Calculated properties

transition-state theory on ωB97M-V//r²SCAN+rVV10 predicts that the reaction OH* + aniline → NHPh* + H2O (surface group's replacement) on α-cristobalite SiO2(101) terminated by 4.9 non-geminal single silanol groups per nm² (periodic surface cell, 1.63 nm²) (remark: not checked against measurements) has a lg(r/s⁻¹) per free surface site, gas → TS, 1 Torr, 100 °C of -14.3, a lg(r/s⁻¹) per free surface site, gas → TS, 1 Torr, 200 °C of -11.4, a lg(r/s⁻¹) per free surface site, gas → TS, 1 Torr, 300 °C of -9.5, a lg(r/s⁻¹) per free surface site, gas → TS, 1 Torr, 400 °C of -8.1, a log₁₀ of the first-order rate constant for reaction from the adsorbed state, in s⁻¹, at 100 °C of -11.5 and a log₁₀ of the first-order rate constant for reaction from the adsorbed state, in s⁻¹, at 200 °C of -6.5.

transition-state theory on RPBE//r²SCAN+rVV10 gives the reaction SiH2Cl2(g) → SiH2Cl* + Cl* (dissociative adsorption; SiH2Cl goes to the Si rest atom and Cl to the Si adatom) at an adatom and the nearest rest atom (bare Si and bare Si) on clean Si(111)-(2×2) adatom reconstruction (periodic surface cell, 1.54 nm²) (remark: r2SCAN+rVV10 missed its lab check on barriers) a lg(r/s⁻¹) per free surface site, gas → TS, 1 Torr, 400 °C of -4.0, a lg(r/s⁻¹) per free surface site, gas → TS, 1 Torr, 600 °C of -2.7, a lg(r/s⁻¹) per free surface site, gas → TS, 1 Torr, 800 °C of -1.8 and a lg(r/s⁻¹) per free surface site, gas → TS, 1 Torr, 1000 °C of -1.2.

transition-state theory on HSE06-D3(BJ)//r²SCAN+rVV10 with a CCSD(T) cluster correction gives the reaction SiH2Cl2(g) → SiH2Cl* + Cl* (dissociative adsorption; SiH2Cl goes to the Ge atom and Cl to the Si atom) at two bonded surface atoms (bare Si and bare Ge) on H-covered Si(110) surface, apart from the reacting sites (periodic surface cell, 1.25 nm²) (remark: r2SCAN+rVV10 missed its lab check on barriers) a lg(r/s⁻¹) per free surface site, gas → TS, 1 Torr, 400 °C of 1.5, a lg(r/s⁻¹) per free surface site, gas → TS, 1 Torr, 600 °C of 1.4, a lg(r/s⁻¹) per free surface site, gas → TS, 1 Torr, 800 °C of 1.4, a lg(r/s⁻¹) per free surface site, gas → TS, 1 Torr, 1000 °C of 1.4, a log₁₀ of the first-order rate constant for reaction from the adsorbed state, in s⁻¹, at 400 °C of 9.8 and a log₁₀ of the first-order rate constant for reaction from the adsorbed state, in s⁻¹, at 600 °C of 10.2.